compound	symmetry	system	method	remark	surface formation energy [J/m^2]
Sc3Pt2Ga3	P-62m	(10-10) surface, 6.1 Å film	r2SCAN	-	1.67
monoclinic Au3Pd2Sn2	No. 12	(010) slab, 5.2 Å thick film	HSE06	doubtful: it includes the strain energy of another functional's geometry	0.96
Mg2Zn3Se5	I-4m2	(100) surface, 6.1 Å film	HSE06	-	0.44
RhAg2Zn5	I4/mmm	(100) surface, 9.8 Å film	r2SCAN	-	1.23
orthorhombic Nb2Si6Ta	No. 21	(001) slab, 19.7 Å thick film	PET-OMat-S (machine-learned potential)	-	1.84
hexagonal Ag2Pd3Y3	No. 193	(10-11) slab, 4.4 Å thick film	HSE06	doubtful: it includes the strain energy of another functional's geometry	1.10
tetragonal PdRu4Si5	No. 123	(110) slab, 8.3 Å thick film	rMS-RPBEl	doubtful: it includes the strain energy of another functional's geometry	1.53
hexagonal AuC2Ti4Zn	No. 187	(11-20) slab, 6.1 Å thick film	HISS	doubtful: it includes the strain energy of another functional's geometry	2.31
rhombohedral BaIn2Mg2Sr2	No. 166	(11-20) slab, 7.8 Å thick film	r2SCAN	-	0.65
orthorhombic Cl3IPdRb2	No. 38	(110) slab, 10.3 Å thick film	PET-OMat-S (machine-learned potential)	-	0.13
LaZn4	Cmcm	(110) surface, 10.6 Å film	HISS	doubtful: it includes the strain energy of another functional's geometry	1.06
monoclinic Ba2Cu4Zn5	No. 12	(100) slab, 15.3 Å thick film	PBEsol	-	1.07
orthorhombic PtRhW	No. 44	(110) slab, 8.9 Å thick film	r2SCAN	-	2.46
tetragonal Be2P2Sr	No. 139	(100) slab, 9.1 Å thick film	PBEsol	-	1.16
tetragonal Al4LaY5	No. 123	(110) slab, 5.0 Å thick film	PET-OMat-S (machine-learned potential)	-	0.90
tetragonal FMg2N	No. 141	(110) slab, 5.9 Å thick film	PBEsol	-	2.06
cubic Ag3In8Zn	No. 221	(111) slab, 3.8 Å thick film	HSE06	doubtful: it includes the strain energy of another functional's geometry	0.49
monoclinic In3Pt2Y2	No. 12	(110) slab, 11.9 Å thick film	HSE06	doubtful: it includes the strain energy of another functional's geometry	1.25
In5N4P	R3m	(11-20) surface, 5.4 Å film	HSE12	doubtful: it includes the strain energy of another functional's geometry	1.08
Y3AgZn2	P4/mmm	(101) surface, 13.4 Å film	PET-OMat-S (machine-learned potential)	-	1.10
cubic Br6CrCs2K	No. 225	(110) slab, 11.8 Å thick film	HSE06	-	0.16
Ni3P	Cmcm	(001) surface, 13.1 Å film	HSE06	doubtful: it includes the strain energy of another functional's geometry	2.01
monoclinic La6S2SeTe3	No. 12	(010) slab, 6.4 Å thick film	r2SCAN	-	0.89
tetragonal AgCuGe2La	No. 119	(100) slab, 8.5 Å thick film	vdW-DF3-opt2	doubtful: it includes the strain energy of another functional's geometry	1.37